Calculated properties

an O vacancy with added H near the interface of Al2O3 on GaN(0001), 1.1 Å into the amorphous Al2O3 from interface 2, the N face, (000-1), of GaN against Al2O3 by hybrid DFT (HSE06) (remark: one site in one model; the defect moves or rebonds away from this site; the passivant doesn't stay bonded at the defect; includes a wider rearrangement of the stack; its depth differs with its charge; not checked against measurements) → E<sub>b</sub>,H (positive if bound) w.r.t. interstitial H 5.1 Å into amorphous Al<sub>2</sub>O<sub>3</sub> at E<sub>F</sub> = E<sub>C</sub>(GaN) 0.08 eV